At the r²SCAN level, LiTlNbF6 [P-31c, #163] shows a J_s of 0.077 T.
At the r²SCAN level, K4PuO5 [P-1, #2] shows a J_s of 0.13 T.
At the r²SCAN level, CoNi9Pt2 [P4/mmm, #123] shows a J_s of 0.83 T and a spin polarization at the Fermi level of -74 %.
At the r²SCAN+rVV10 level, KEuPS4 [P21/m, #11] shows a J_s of 0.47 T.
At the r²SCAN level, La4Mg7Si6 [C2/m, #12] shows a J_s of 0.022 T and a spin polarization at the Fermi level of 25 %.
According to r²SCAN, TiFe4Al [F-43m, #216] has a J_s of 1.08 T and a spin polarization at the Fermi level of 47 %.
According to r²SCAN, Cs2Cu3HgF12 [C2/m, #12] has a J_s of 0.065 T and a spin polarization at the Fermi level of 54 %.
According to r²SCAN, YRh5Sn2 [Immm, #71] has a J_s of 0.064 T and a spin polarization at the Fermi level of -11 %.
At the r²SCAN level, Sc4CuZn [P4/mmm, #123] shows a J_s of 0.22 T and a spin polarization at the Fermi level of 25 %.
At the r²SCAN level, FeRh4Si2 [R-3m, #166] shows a J_s of 0.52 T and a spin polarization at the Fermi level of 2 %.
According to r²SCAN+U, LiNi2O4 [Imma] has a J_s of 0.18 T.
At the r²SCAN level, Co3Pd2Ga8 [Cmmm] shows a J_s of 0.005 T and a spin polarization at the Fermi level of -13 %.
At the r²SCAN+U level, CoFe3Cr2(PO4)6 [R3, #146] shows a J_s of 0.028 T.
According to r²SCAN, WMnB [Pnma, #62] has a J_s of 0.70 T and a spin polarization at the Fermi level of 12 %.
At the r²SCAN level, VMoPt2 [P4/mmm, #123] shows a J_s of 0.084 T and a spin polarization at the Fermi level of -5 %.
At the r²SCAN level, TiV3Fe4 [P4/mmm, #123] shows a J_s of 0.32 T and a spin polarization at the Fermi level of 20 %.
According to r²SCAN, Sc12Ni6Pt [Im-3, #204] has a J_s of 0.13 T and a spin polarization at the Fermi level of -41 %.
According to r²SCAN, Hf5MnCo6 [Immm, #71] has a J_s of 0.58 T and a spin polarization at the Fermi level of 65 %.
At the r²SCAN level, CrMn2Ru [P4/mmm, #123] shows a J_s of 0.87 T and a spin polarization at the Fermi level of 62 %.
According to r²SCAN, Mn3Pd12Ge [P4/mmm, #123] has a J_s of 0.73 T and a spin polarization at the Fermi level of -27 %.
According to r²SCAN, Fe14CoZn [Cmmm, #65] has a J_s of 2.38 T and a spin polarization at the Fermi level of -49 %.
At the r²SCAN level, RaAm(PO4)2 [C2/c] shows a J_s of 0.36 T.
According to r²SCAN+rVV10, Sr2MnGaSe5 [Cmc21, #36] has a J_s of 0.21 T and a spin polarization at the Fermi level of 100 %.
At the r²SCAN+rVV10 level, CuMnTe3 [P-1] shows a J_s of 0.31 T and a spin polarization at the Fermi level of 89 %.